Computed values

According to DFT-PBE, HfIn₅ScMgO₁₂ [C2, monoclinic] has an electron band mass of 0.32 m0.